Calculated properties

| Compound | System | Functional | Remark | Minimum interatomic separation R_min in a collision at 1 eV [Å] | Minimum interatomic separation R_min in a collision at 3 eV [Å] | Minimum interatomic separation R_min in a collision at 10 eV [Å] | Minimum interatomic separation R_min in a collision at 30 eV [Å] | Minimum interatomic separation R_min in a collision at 100 eV [Å] | Minimum interatomic separation R_min in a collision at 300 eV [Å] |
|---|---|---|---|---|---|---|---|---|---|
| pair of neutral H and Cu atoms in vacuum | lowest electronic state found, head-on collision, by centre-of-mass energy | scalar-relativistic LDA | not checked against measurements | 0.953 | 0.892 | 0.762 | 0.598 | 0.4184 | 0.2813 |